{"compound": "rhombohedral CdZn2S2Se (11-20) surface", "space_group": "R3m", "system": "7.9 Å thin film", "method": "LDA", "remark": "doubtful: it includes the strain energy of another functional's geometry", "surface energy per unit area [J/m²]": 0.40}
{"compound": "Cu2CrS4", "system": "neutral Cu antisite on the S site in a sheet, 28-site supercell", "method": "PBEsol", "cell spin magnetic moment [μ_B]": 1, "highest spin magnetic moment among all atomic sites [μ_B]": 0.500}
{"compound": "Sc3Se2S", "space_group": "Immm", "system": "(001) surface, 11.4 Å film", "method": "HISS", "electron work function [eV]": 2.98}
{"compound": "rhombohedral Ti3Si5C8", "space_group": "R3m", "method": "optB88-vdW", "formation enthalpy [eV/atom]": -0.23}